Simulation summary

Q: What does r2SCAN+rVV10 give for Bi2Ta3S6 in P63/mcm?
A: The highest plasma frequency of any direction is 2.60 eV.

Task: estimate the r2SCAN+rVV10 result for Ba3Sn2 in I4/mmm.
Answer: highest plasma frequency of any direction 4.22 eV

Q: What does r2SCAN+D4 give for 1T-hafnium ditelluride in P-3m1?
A: The highest plasma frequency of any direction is 1.08 eV, the resistivity times mean free path is 214.4 10⁻¹⁶ Ω m², the resistivity times mean free path, along the best axis is 158.5 10⁻¹⁶ Ω m² and the resistivity times mean free path, along the worst axis is 729.4 10⁻¹⁶ Ω m².

Task: estimate the r2SCAN+rVV10 result for Ba3ZnGa in Cmcm.
Answer: highest plasma frequency of any direction 3.26 eV

Task: estimate the r2SCAN+rVV10 result for Hf3ZnN in Pm-3m.
Answer: highest plasma frequency of any direction 4.03 eV

Task: estimate the r2SCAN+rVV10 result for NdMo6S8 in R-3.
Answer: highest plasma frequency of any direction 2.02 eV and difference between the highest and the lowest plasma frequency 0.89 eV